Simulation summary

| compound | case | method | remark | result |
|---|---|---|---|---|
| Cu2O(100) with 5.6 bridging OH per nm² (a model of copper's native oxide) | inhibitor layer of ethanol (bound by EtOH + OH* → C2H5O* + H2O), 1.43 nm² cell, 0.7 molecules per nm² | r²SCAN+rVV10 | - | mean interatomic distance of the O-Cu bonds to the surface 1.84 Å; average total Bader charge of the largest chemisorbed fragment of a molecule -0.60 e; difference in cell dipole moment, inhibited minus uninhibited surface (positive if its positive end points outward) 0.08 e Å |
| bare Cu(111) | full inhibitor layer of benzaldehyde (bound by benzaldehyde → C7H5O* + ½ H2), 1.48 nm² cell, 4.7 molecules per nm² | r²SCAN+rVV10 | the full layer is unfavourable at 200 °C and 100 Pa; this layer may not form | mean interatomic distance of the O-Cu bonds to the surface 2.08 Å; mean interatomic distance of the C-Cu bonds to the surface 1.94 Å; average total Bader charge of the largest chemisorbed fragment of a molecule -0.43 e; difference in cell dipole moment, inhibited minus uninhibited surface (positive if its positive end points outward) 1.53 e Å |